Compound  Space group  System  Functional  Remark  Result
Ga4In3As7  No. 1  neutral antisite gallium on the indium sublattice (site 1 of 3), 28-atom cell, from the pure elements  N12  doubtful: it includes the strain energy of another functional's geometry  formation energy E_f -0.31 eV
SnRbTe2S  No. 2  -  HISS  -  conduction-band effective mass 0.48 m_0
In2Al3P3Sb2  R3m  -  HISS  -  conduction-band effective mass 0.16 m_0
MnCo3Ga4  P4/mmm  (110) surface, 7.9 Å film  PBEsol  -  specific surface energy 1.79 J/m^2
Al5Cu2Ru2Ni  No. 8  -  PBEsol  -  density of states within about 0.4 eV of the Fermi energy 0.483 states/eV per atom
NbTa2P3  -  film, in (10-10) orientation,, about 10 Å thick ({11-20} on the underlying hexagonal axes), with Mo for the outermost Ta  PBEsol  -  vacuum work function 4.33 eV
Zr5CaN6  -  film, in (010) orientation,, about 15 Å thick ({110} on the underlying cubic axes), with As for the outermost N  PBEsol  -  vacuum work function 4.52 eV
VPdS2  P-6m2  neutral V vacancy, 36-atom cell, from the pure elements  vdW-DF2  doubtful: it includes the strain energy of another functional's geometry  formation energy E_f 3.31 eV
AlY3Se2  No. 71  (001) surface, 19.0 Å film  r2SCAN+rVV10  -  vacuum work function 2.77 eV
AuRb4ICl2  No. 10  chlorine-site sulfur (site 2 of 2), 1 in 8  N12  doubtful: differences from other cells or methods may come from unequal k-meshes, smearings or other settings  largest single-site spin moment (m_max) 0.510 μ_B
Al2In3P5  No. 8  neutral antisite aluminum on the indium sublattice (site 2 of 3), 30-atom cell, from the pure elements  PBEsol  -  formation energy E_f -0.68 eV
AgPt2Se3  No. 164  neutral antisite silver on the platinum sublattice (6-fold site), 36-atom cell  PBEsol  -  theoretical gap between the highest occupied and lowest unoccupied levels 0.000 eV
Pt3SnSSe7  No. 156  -  HSE06+D3(BJ)  -  density of states within about 0.4 eV of the Fermi energy 0.067 states/eV per atom
MgNiN  P4/mmm  (110) surface, 11.0 Å film  PBEsol  -  mean NN distance 1.905 angstrom; film thickness measured between the outermost atomic centers 8.980 angstrom; shortest interatomic contact 1.770 angstrom
rock-salt lead polonide  -  neutral hydrogen interstitial, 32-atom cell  vdW-DF-cx  -  theoretical maximum bandgap in the neighbourhood of the Fermi energy 0.310 eV; theoretical gap between the highest occupied and lowest unoccupied levels 0.000 eV
Mo3W2V3  No. 71  (100) surface, 6.1 Å film  r2SCAN+SOC  -  density of states within about 0.2 eV of the Fermi energy 0.919 states/eV per atom
Al3InAs3Sb  No. 160  (11-20) surface, 4.2 Å film  PBEsol  -  electron affinity 3.77 eV
Ga2Sr3P4  No. 15  -  r2SCAN+D3(BJ)  -  hole conductivity effective mass (directional harmonic mean) 0.357 m_0
YLaO2  -  film, in (11-20) orientation,, about 13 Å thick (on the ordered crystal's own axes)  HSE06  -  vacuum work function 2.28 eV
AgPtSr4  No. 123  silver-site mercury, 1 in 4  HSE06  doubtful: it includes the strain energy of another functional's geometry  substitution energy -0.43 eV
CaTi2WO8  C2/m  (100) surface, 3.5 Å film  HISS  doubtful: it includes the strain energy of another functional's geometry  specific surface energy 1.50 J/m^2
TiSi3O8  No. 47  neutral oxygen vacancy defect (site 4 of 4), 36-atom cell, from the pure elements  r2SCAN  -  formation energy E_f 5.33 eV
SbP5  No. 11  (001) surface, 16.3 Å film  r2SCAN  -  density of states within about 0.2 eV of the Fermi energy 0.055 states/eV per atom
Ni5Pd4  No. 139  (110) surface, 11.0 Å film  r2SCAN  -  specific surface energy 1.70 J/m^2
CaY2Te3  P-3m1  (11-20) surface, 6.5 Å film  vdW-DF2  -  theoretical E_g 0.00 eV
Sn6Au3Pd  No. 14  -  BEEF-vdW  doubtful: it includes the strain energy of another functional's geometry  ΔH_f -0.11 eV/atom
Y4Zr3O12  P-1  S substituting for O (site 1 of 6), 1 in 24  r2SCAN  -  substitution energy 3.58 eV
Al2S2Se  No. 12  two-dimensional crystal, 2 layers  HISS  -  electron affinity 3.34 eV
Al3GaN2As2  No. 156  arsenic-site germanium (next to 4 Al), 1 in 8  MS2  -  density of states within about 0.4 eV of the Fermi energy 0.126 states/eV per atom
laurionite-type HPbOI  -  (010) surface, 10.4 Å film  r2SCAN+rVV10  doubtful: it includes the strain energy of another functional's geometry  specific surface energy 0.39 J/m^2
SrBa2S3  No. 71  -  r2SCAN  -  ΔH_f -2.44 eV/atom
GaInS2  No. 140  gallium-site silicon, 1 in 8  HISS  -  density of states within about 0.4 eV of the Fermi energy 0.044 states/eV per atom